Calculated properties

At the DFT-HSE06 level, a (010) slab of PdNiAu2Sn6 in P21/c (slab thickness = 9.6 Å) shows a density of states N(E) averaged over approximately E_F ± 0.2 eV of 0.382 states/eV per atom.
At the HSE12s level, Hf2S in P63/mmc shows a density of states N(E) averaged over approximately E_F ± 0.4 eV of 0.349 states/eV per atom.
At the BEEF-vdW level, Co3Ga2Al2 in R-3m shows a theoretical band gap of 0.0 eV.
At the DFT-PBEsol level, the (100) surface of ZrInTe in I4/mmm (6.0 Å film) shows an electron work function of 4.2 eV.
According to DFT-r2SCAN, the (10-10) surface of Zr3PtCu2Al3 in P-62m (5.7 Å film) has an average nearest-neighbor distance ⟨d_NN⟩ of 2.529 angstrom, a geometric slab thickness excluding atomic radii of 4.470 angstrom and a shortest interatomic contact of 2.421 angstrom.
According to DFT (LDA), a sheet of ZrSHBr (remark: doubtful) has an ionization energy of 6.9 eV.
At the r2SCAN+SOC level, a (11-20) slab of MgScPd4Sn2 in R-3m (slab thickness = 4.6 Å) shows a theoretical band gap of 0.0 eV.
At the DFT-r2SCAN level, a neutral native vanadium interstitial in CsVSe3 in C2221 (40-atom simulation cell) (remark: doubtful: the moment doesn't fit the electron count, so bands are partly filled on this k-mesh) shows a total spin moment per cell of 3.42 μB and a highest spin magnetic moment among all atomic sites of 1.458 μB.
According to DFT-r2SCAN, a (110) slab of Sc4RuPd3 in P4/mmm (slab thickness = 4.5 Å) has an average nearest-neighbor distance ⟨d_NN⟩ of 2.634 angstrom, a geometric slab thickness excluding atomic radii of 2.362 angstrom and a shortest interatomic contact of 2.581 angstrom.
At the DFT-r2SCAN level, P at the S position (site 2 of 3) in Cr5S8 in C2/m (substitution level 1/16) (remark: not the ground state) shows a cell parameter a of 11.20 angstrom, a lattice constant b of 6.857 angstrom, a lattice parameter c of 8.055 angstrom, a doped-site bond distance d_avg, averaged over the 3 nearest neighbours of 2.355 angstrom and a per-atom volume change ΔV/V_0 of -0.733 %.
At the MACE-MPA-0+D3(BJ) (machine-learned potential) level, SrSnTeO6 in P312 shows a polycrystalline shear modulus in the Voigt-Reuss-Hill approximation of 43.20 GPa, a VRH-averaged elastic modulus E of 111.5 GPa, a second-order elastic constant C11 of 207.4 GPa, a second-order elastic constant C12 of 97.27 GPa, a second-order elastic constant C13 of 45.29 GPa and a second-order elastic constant C33 of 94.70 GPa.
At the r2SCAN+rVV10 level, Sb at the Os position in osmium tetrabromide (OsBr4) in Cmmm (substitution level 1/6) shows a cell parameter a of 8.418 angstrom, a lattice constant b of 8.881 angstrom, a lattice parameter c of 3.805 angstrom, a doped-site bond distance d_avg, averaged over the 6 nearest neighbours of 2.718 angstrom and a per-atom volume change ΔV/V_0 of 2.463 %.